First-principles data

MgMn2Rh3(101) (P4/mmm), 11.4 Å thick layer by r2SCAN+rVV10 (remark: doubtful: it includes the strain energy of another functional's geometry) => surface energy per unit area 2.31 J m⁻²
cotunnite HfO2, substitutional gadolinium impurity at the hafnium site (GdHf), 6.25% Gd doping by PBEsol+SOC (remark: doubtful) => total spin moment per cell 6.314 μB, largest single-site spin moment (m_max) 6.695 μB, magnitude of the largest atomic orbital magnetic moment 0.019 μB
PtPd5GeSi2(010) (Amm2), 11.2 Å thick layer by DFT-PBEsol => surface energy per unit area 1.70 J m⁻²
Zr2Ti2CrN5 (I4/mmm) by MACE-MPA-0 (machine-learned potential) => volume per atom 10.7 Å³ per atom
YbZnPb, slab cut parallel to the (10-10) plane, ~8 Å thick, outermost Zn replaced by Cd by DFT-r2SCAN (remark: 4f levels left out) => calculated Eg 0.00 eV
Ga2SnBi2 (I4/mmm) by HISS => density of electronic states g(E) within roughly 0.2 eV on either side of the Fermi level 0.372 states/eV per atom
TiTa(100) (P4/nmm), 14.7 Å thick layer by DFT (LDA) (remark: doubtful: it includes the strain energy of another functional's geometry) => surface energy per unit area 2.27 J m⁻²
Sc2SbBi(100) (Pbcm), 8.3 Å thick layer by DFT-r2SCAN => average nearest-neighbor distance ⟨dNN⟩ 2.890 angstrom, slab thickness d between the centres of the outermost atoms 6.660 angstrom, shortest interatomic distance d_min 2.836 angstrom
RuNbO4 (P-421m), (001) surface, 11.5 Å film by SCAN+rVV10 => work function Φ 4.77 eV
La2MnPt3As4 (P-4m2), neutral arsenic-site vacancy (VAs) (site 2 of 3), 30 atoms per supercell by DFT-r2SCAN (remark: not the ground state) => density of electronic states g(E) within roughly 0.4 eV on either side of the Fermi level 0.355 states/eV per atom, spin polarization near the Fermi level -8.80 %, total spin moment per cell 13.02 μB, largest single-site spin moment (m_max) 3.930 μB
WFePd6 (P4/mmm) by TM => density of electronic states g(E) within roughly 0.4 eV on either side of the Fermi level 0.805 states/eV per atom, spin polarization near the Fermi level -41.15 %, largest single-site spin moment (m_max) 3.297 μB
PdAgSn2, slab cut parallel to the (11-20) plane, ~10 Å thick, outermost Sn replaced by Sb by HSEsol => calculated Eg 0.00 eV